[revTPSS] hexagonal vanadium diboride: mass density = 5.22 g/cm³, total density of states (TDOS) at EF = 0.40 per eV per atom [expt.: density 5 g/cm³ (given as specific gravity)]
[r²SCAN] ZrPb2 [I4/mcm, tetragonal]: mass density = 9.90 g/cm³, energy relative to the most stable decomposition products = 69 meV atom⁻¹, cohesive energy = 3.93 eV per atom, total density of states (TDOS) at EF = 0.38 per eV per atom
[r²SCAN] RbAlO2 [Fd-3m]: mass density = 3.71 g/cm³, energy relative to the most stable decomposition products = 21 meV atom⁻¹, cohesive energy = 5.27 eV per atom
[r²SCAN] Ag7CmTiV7O8F32 [P1, triclinic]: mass density = 4.89 g/cm³, energy relative to the most stable decomposition products = 24 meV atom⁻¹, cohesive energy = 4.65 eV per atom
[r²SCAN] okayamalite (Ca2SiB2O7): mass density = 3.31 g/cm³, energy relative to the most stable decomposition products = -1 meV atom⁻¹, cohesive energy = 6.50 eV per atom
[r2SCAN+U] K3MoO5 [P3m1, trigonal]: mass density = 2.85 g/cm³, energy relative to the most stable decomposition products = 16 meV atom⁻¹
[r²SCAN] Cr5Te6 [R-3]: mass density = 6.27 g/cm³, energy relative to the most stable decomposition products = 2 meV atom⁻¹, cohesive energy = 3.26 eV per atom, total density of states (TDOS) at EF = 0.35 per eV per atom
[r2SCAN+rVV10] RuMo2Te4 [P-1, triclinic]: mass density = 7.57 g/cm³, energy relative to the most stable decomposition products = -31 meV atom⁻¹, cohesive energy = 4.46 eV per atom
[r²SCAN] La3V2O7 [C2/m, monoclinic]: mass density = 6.65 g/cm³, energy relative to the most stable decomposition products = 22 meV atom⁻¹, cohesive energy = 6.70 eV per atom
[r2SCAN+rVV10] NbVO2F6 [Cm, monoclinic]: mass density = 3.91 g/cm³, energy relative to the most stable decomposition products = 57 meV atom⁻¹, cohesive energy = 5.28 eV per atom
[r²SCAN] Li6MgZnP [P3m1, trigonal]: mass density = 1.93 g/cm³, energy relative to the most stable decomposition products = 71 meV atom⁻¹, cohesive energy = 2.12 eV per atom, total density of states (TDOS) at EF = 0.20 per eV per atom
[r²SCAN] GaZrTaO6 [P321, trigonal]: mass density = 7.20 g/cm³, energy relative to the most stable decomposition products = 42 meV atom⁻¹, cohesive energy = 6.72 eV per atom
[r²SCAN] HfNi2Pt [Cmcm, orthorhombic]: mass density = 14.74 g/cm³, energy relative to the most stable decomposition products = -17 meV atom⁻¹, cohesive energy = 6.09 eV per atom, total density of states (TDOS) at EF = 0.23 per eV per atom
[r²SCAN] Ti6VZn3Al18 [R-3]: mass density = 3.98 g/cm³, cohesive energy = 4.02 eV per atom, total density of states (TDOS) at EF = 0.455 per eV per atom
[r²SCAN] Hf2Sn [P63/mmc, hexagonal]: mass density = 12.35 g/cm³, energy relative to the most stable decomposition products = 65 meV atom⁻¹, cohesive energy = 5.65 eV per atom, total density of states (TDOS) at EF = 0.30 per eV per atom
[r2SCAN+rVV10] La4ScAu2Bi [I4/mcm, tetragonal]: mass density = 8.50 g/cm³, energy relative to the most stable decomposition products = 51 meV atom⁻¹, cohesive energy = 4.68 eV per atom, total density of states (TDOS) at EF = 0.59 per eV per atom